At the r²SCAN + transition-state theory with r²SCAN vibrations level, orthorhombic Al6Re (space group Cmcm, no. 63) (Re-rich by 0.2 at.%) (remark: this method missed its lab check on diffusion in compounds; a lower path may exist) shows a Arrhenius activation energy at 300 °C of the net-transport (not tracer) diffusivity of whole formula units (along b) of 2.52 eV, a log10 of the net-transport (not tracer) diffusivity of whole formula units in cm²/s at 100 °C (along b) of -35.6, a log10 of the net-transport (not tracer) diffusivity of whole formula units in cm²/s at 300 °C (along b) of -23.7, a log10 of the net-transport (not tracer) diffusivity of whole formula units in cm²/s at 400 °C (along b) of -20.4, a prefactor of the net-transport (not tracer) diffusivity of whole formula units (along b) of 0.03 cm²/s and an activation volume of the net-transport (not tracer) diffusivity of whole formula units (along b) of -0.22 atomic volumes.